{"compound": "Ir3PtGe4", "space_group": "Pm, #6", "method": "r2SCAN", "unit-cell parameter a [angstrom]": 5.573, "b [angstrom]": 3.595, "lattice parameter c [angstrom]": 6.297}
{"compound": "Cd5ZnSeTe5", "space_group": "Cm, #8", "method": "r2SCAN", "unit-cell parameter a [angstrom]": 16.80, "b [angstrom]": 4.524, "lattice parameter c [angstrom]": 10.83}
{"compound": "Ca2Zn7Ga", "space_group": "P-4m2, #115", "system": "point defect Au_Zn (site 2 of 5), 7.14% Au doping", "method": "r2SCAN", "remark": "doubtful: differences from other cells or methods may come from unequal k-meshes, smearings or other settings", "unit-cell parameter a [angstrom]": 4.180, "lattice parameter c [angstrom]": 10.71, "average distance from the dopant site to its 4 nearest neighbors [angstrom]": 2.586}
{"compound": "Hf2ZrIrAu2Al3", "space_group": "Amm2, #38", "method": "r2SCAN", "unit-cell parameter a [angstrom]": 4.107, "b [angstrom]": 11.69, "lattice parameter c [angstrom]": 6.705, "ρ [g/cm³]": 11.51, "mean distance to the closest neighbouring atom [angstrom]": 2.651, "minimum nearest-neighbour distance [angstrom]": 2.598}
{"compound": "ErAuCu4", "space_group": "F-43m, #216", "system": "point defect Hf_Er, 1 out of 4", "method": "PBEsol", "unit-cell parameter a [angstrom]": 6.966, "average distance from the dopant site to its 16 nearest neighbors [angstrom]": 2.882, "volume change per atom [%]": -1.566}
{"compound": "NaFeH3", "space_group": "P63/mmc", "system": "Cr substituting for Fe, 1 in 6", "method": "r2SCAN", "unit-cell parameter a [angstrom]": 5.073, "lattice parameter c [angstrom]": 4.654, "average distance from the dopant site to its 6 nearest neighbors [angstrom]": 1.818, "volume change per atom [%]": 2.247}
{"compound": "mercury selenide", "space_group": "P4_2/mnm, #136", "system": "point defect Li_Hg, 1 out of 16", "method": "r2SCAN", "unit-cell parameter a [angstrom]": 7.483, "lattice parameter c [angstrom]": 4.368, "average distance from the dopant site to its 4 nearest neighbors [angstrom]": 2.550, "volume change per atom [%]": -1.882}
{"compound": "Cs2CaCl2I2", "space_group": "I4/mmm, #139", "method": "HSE06", "unit-cell parameter a [angstrom]": 5.507, "lattice parameter c [angstrom]": 19.37}